{"formula": "(100) Sr2LaTa3O11 surface", "sg": "Immm, no. 71", "case": "Sr2LaTa3O11-terminated, with Sr2LaTa3O11 beneath", "xc": "r²SCAN", "outward displacement of the outermost Ta atoms relative to the slab centre [Å]": -0.13, "outward displacement of the outermost Sr atoms relative to the slab centre [Å]": -0.05, "outward displacement of the outermost La atoms relative to the slab centre [Å]": -0.26}
{"formula": "MgSiAsP", "sg": "Cc", "case": "neutral Si vacancy, Si-rich", "xc": "r²SCAN", "remark": "ends as As on Si's site beside a vacancy of As", "variation of the total magnetic moment [μB]": 0.0}
{"formula": "ZrVO4", "sg": "C2/m", "case": "(010) surface, ending in ZrVO4 over ZrVO4, from the bulk band edges", "xc": "HSE", "electron affinity [eV]": 3.50}
{"formula": "Na3Cd2AsO6", "sg": "C2/m, no. 12", "case": "O monovacancy, crystallographic site 4i, (x, y, z) = (0.29, 0, 0.7)", "xc": "r2SCAN with HSE06 band edges", "remark": "further charges may be stable", "E_ZPL (hole capture, initial charge +1) [eV]": 1.86, "E_rel (h⁺ capture at q = +1) [eV]": 1.20, "average phonon energy for hole capture in charge state +1 [meV]": 49, "lower bound to the Huang-Rhys S factor for hole capture at a centre in charge state +1": 24.5, "classical barrier ΔE_b for non-radiative hole capture in the +1 charge state [eV]": 0.09}